DFT results

hybrid DFT (HSE06) run on freestanding 1T-PtSe2 monolayer with one Hf adatom (remark: the same atoms are lower as another defect; a hybrid suits the metal reservoir poorly; not checked against measurements) finished: neutral-defect formation energy with μ_Hf from hcp Hf = -0.18 eV
r2SCAN+rVV10 run on Mn on Mo's site in free-standing monolayer 2H-MoTe2 (remark: a lower bound, as the guest's own compounds aren't counted; not checked against measurements) finished: formation energy of the neutral defect (Mo-rich, Mn from α-Mn) = 0.88 eV, formation energy of the neutral defect (Te-rich, Mn from α-Mn) = 0.22 eV